Computed values

We ran DFT (PBEsol) on LaY2In in P4/mmm and found that its bulk modulus K is 42 GPa.
We ran LAK on ordered Sn0.125Si0.875 in P-4m2 and found that its average volume per atom is 22.1 Å³ per atom.
When Zn6SSe5 in P3m1 is calculated with DFT (PBEsol), the bulk modulus K is 67 GPa.
When Mg3Te2S in Cc is calculated with DFT-LDA, the calculated electronic band gap is 2.10 eV.
We ran DFT (PBEsol) on Ti2CoAl3 in P4/mmm and found that its formation enthalpy is -0.48 eV per atom.
When Ta2W4Ti in R-3m is calculated with SOGGA, the formation enthalpy is -0.04 eV per atom.
When ZnHg3Se4 in I-42m is calculated with TASK, the calculated lowest direct bandgap is 0.479 eV.
When PtAg5 in P2/m is calculated with rVV10, the calculated electronic band gap is 0.00 eV.